DFT results

* low-cristobalite SiO2 (101) facet terminated by single silanols at 4.9/nm², C atom (in C6H13O3V; bonded to 3 H and C; C-C 1.49 Å; one of 2 alike) of the adsorbed product of the step O-VO(OiPr)2* + H → O-VO(OiPr)(OCMe2)* + H2 (earlier: VO(OiPr)3 binds at O-H and loses OiPr as iPrOH), coverage 0.61 × 10¹⁴ cm⁻²: r²SCAN on r²SCAN+rVV10 geometries (remark: the product may have lower forms; less sure, as electrons probably drifted into a level that the hole pulls down) q_Bader(C) with the core hole (hole charge included) -1.14 e, Bader electron gain ΔN of the adsorbate in response to core ionization (overestimates the transferred charge) 0.10
* clean (001)-oriented monoclinic HfO2 surface, C atom (bonded to F and 2 C, and to Hf of the surface) of intact adsorbed hexafluorobutadiene, coverage 0.95 × 10¹⁴ cm⁻²: r²SCAN on r²SCAN+rVV10 geometries (remark: the surface is metastable, as it has a lower form; at best metastable, as a reacted form is lower; a bond of the surface opens) initial-state Bader charge of C (no core hole) 0.28 e, q_Bader(C) with the core hole (hole charge included) -0.54 e, Bader electron gain ΔN of the adsorbate in response to core ionization (overestimates the transferred charge) 0.28
* 4H-silicon carbide, vanadium on the Si site complexed with Ga on the Si site, 4H polytype, charge 0, on the Si site with 4 C at 1.89 to 1.90 Å and the Si site with 4 C at 1.88 to 1.89 Å, atom: C with 1 V at 1.87 Å, 2 Si at 1.87 Å and 1 Ga at 2.05 Å, 1.9 Å from the defect: DFT (r2SCAN) ground-state partial charge on carbon from Bader analysis -2.09 e, Δq_Bader(C) relative to the pristine bulk 0.68 e